DFT results

SiHMe3 adsorbed on bare rutile SnO2(110), not dissociated, surface concentration 0.78E14 cm-2 by RPBE-D3//r²SCAN+rVV10 (remark: not checked against measurements; depends on the slab's thickness; at best metastable, as a reacted form is lower in r2SCAN+rVV10) → adsorption energy E_ads (negative = exothermic) -0.99 eV
HNMe2 adsorbed on GaAs(100)-(2×2), ending in As dimers with one H each, not dissociated, surface concentration 0.78E14 cm-2 by r²SCAN+rVV10 (remark: not checked against measurements) → adsorption energy E_ads (negative = exothermic) -0.54 eV